Simulation summary

Calculations on Sn3PtS6Se2 (P3m1) (+1.2% uniaxial strain along [11-20]) with r²SCAN+D3(BJ) yield an a of 3.672 angstrom, a lattice parameter c of 23.41 angstrom, a crystallographic density D_x of 5.435 g/cm³, a nearest-neighbor distance averaged over all atoms of 2.543 angstrom, a minimum distance from Sn to its nearest neighbors of 2.561 angstrom and a longest Sn bond length in the first coordination shell of 2.672 angstrom.